[MACE-MPA-0 (machine-learned potential)] Hf3V2N5 (space group R-3m): bulk modulus = 241 GPa